First-principles data

SnCdO2 in P4mm
functional: PBE+D3(BJ)
mass density: 6.416 g cm⁻³
nearest-neighbor distance averaged over all atoms: 2.221 Å
lattice parameter along the a axis: 3.968 Å
lattice parameter c: 4.326 Å
Cd-site bond length averaged over the 4 nearest neighbours: 2.243 Å

NbSiC2 in P3m1
functional: GGA-PBEsol
mass density: 4.950 g cm⁻³
nearest-neighbor distance averaged over all atoms: 1.952 Å
lattice parameter along the a axis: 3.195 Å
lattice parameter c: 5.503 Å
Nb-site bond length averaged over the 4 nearest neighbours: 2.075 Å

dhcp gold, input structure in space group P63/mmc
functional: GGA-PBEsol
mass density: 19.28 g cm⁻³
nearest-neighbor distance averaged over all atoms: 2.865 Å
lattice parameter along the a axis: 2.865 Å
lattice parameter c: 9.547 Å
minimum distance from Au to any other atom: 2.865 Å
observed: Au (ccp, Fm-3m): density = 19.32 g/cm³ (293 K)

AlGa2Sb3 in I-4m2
functional: GGA-PBEsol
mass density: 5.102 g cm⁻³
nearest-neighbor distance averaged over all atoms: 2.653 Å
lattice parameter along the a axis: 4.341 Å
lattice parameter c: 18.37 Å
Sb-site bond length averaged over the 4 nearest neighbours: 2.656 Å

GeZrO3 in P4mm
functional: GGA-PBE
mass density: 4.862 g cm⁻³
nearest-neighbor distance averaged over all atoms: 2.059 Å
lattice parameter along the a axis: 4.027 Å
Ge-site bond length averaged over the 4 nearest neighbours: 2.300 Å

SiCu3 in Pm-3m
functional: GGA-PBE
mass density: 7.443 g cm⁻³
nearest-neighbor distance averaged over all atoms: 2.584 Å
lattice parameter along the a axis: 3.654 Å
Si-site bond length averaged over the 12 nearest neighbours: 2.584 Å

ordered InP0.5As0.5 in P-4m2
functional: GGA-PBE
mass density: 4.969 g cm⁻³
nearest-neighbor distance averaged over all atoms: 2.623 Å
lattice parameter along the a axis: 4.297 Å
lattice parameter c: 12.15 Å
In-site bond length averaged over the 4 nearest neighbours: 2.631 Å

Al2Cu2SSe3 in C2
functional: GGA-PBE
mass density: 4.361 g cm⁻³
nearest-neighbor distance averaged over all atoms: 2.350 Å
lattice parameter along the a axis: 12.31 Å
unit-cell parameter b: 5.580 Å
lattice parameter c: 5.577 Å
conventional-cell β: 116.5 degrees